Simulation summary

r²SCAN+rVV10 predicts that Bi4AuPt2 in #227 has a R(450 nm) of 65 %, a R(550 nm) of 59 %, a R(633 nm) of 57 % and a R(650 nm) of 57 %. DFT-r2SCAN gives Eu2Pt2O7 in Fd-3m a R(450 nm) of 28 %, a R(550 nm) of 24 %, a R(633 nm) of 22 % and a R(650 nm) of 22 %. DFT-r2SCAN gives Ga7RhLa2 in #115 a R(450 nm) of 56 %, a R(550 nm) of 63 %, a R(633 nm) of 65 % and a R(650 nm) of 65 %. DFT-r2SCAN gives Zn3Y2Ca2 in #166 a R(450 nm) of 44 %, a R(550 nm) of 42 %, a R(633 nm) of 47 % and a R(650 nm) of 49 %. DFT-r2SCAN predicts that SnIn2Rh3 in #164 has a R(450 nm) of 43 %, a R(550 nm) of 47 %, a R(633 nm) of 46 % and a R(650 nm) of 46 %. DFT-r2SCAN predicts that InLaCa2O in #123 has a R(450 nm) of 44 %, a R(550 nm) of 44 %, a R(633 nm) of 45 % and a R(650 nm) of 45 %. DFT-r2SCAN gives Y2Pd4Ga5 in Fmmm a R(450 nm) of 47 %, a R(550 nm) of 54 %, a R(633 nm) of 58 % and a R(650 nm) of 59 %. DFT-r2SCAN gives RhFe4 in #166 a R(450 nm) of 49 %, a R(550 nm) of 56 %, a R(633 nm) of 59 % and a R(650 nm) of 60 %. DFT-r2SCAN predicts that Al3NiLa in #107 has a R(450 nm) of 53 %, a R(550 nm) of 51 %, a R(633 nm) of 55 % and a R(650 nm) of 55 %. DFT-r2SCAN predicts that GaAg3Y in #59 has a R(450 nm) of 55 %, a R(550 nm) of 50 %, a R(633 nm) of 49 % and a R(650 nm) of 51 %. DFT-r2SCAN predicts that La6IrZn5 in Cmmm has a R(450 nm) of 59 %, a R(550 nm) of 61 %, a R(633 nm) of 58 % and a R(650 nm) of 58 %. DFT-r2SCAN gives Lu3As2Se in #164 a R(450 nm) of 31 %, a R(550 nm) of 27 %, a R(633 nm) of 24 % and a R(650 nm) of 22 %. DFT-r2SCAN predicts that PrCd2 in P6/mmm has a R(450 nm) of 51 %, a R(550 nm) of 50 %, a R(633 nm) of 55 % and a R(650 nm) of 56 %. DFT-r2SCAN gives BiCoSb in #31 a R(450 nm) of 59 %, a R(550 nm) of 55 %, a R(633 nm) of 56 % and a R(650 nm) of 56 %. DFT-r2SCAN gives Al5Pd3Ca2 in #72 a R(450 nm) of 46 %, a R(550 nm) of 58 %, a R(633 nm) of 66 % and a R(650 nm) of 67 %. DFT-r2SCAN predicts that Ga3ZnIr4Ca2 in #115 has a R(450 nm) of 56 %, a R(550 nm) of 57 %, a R(633 nm) of 59 % and a R(650 nm) of 59 %.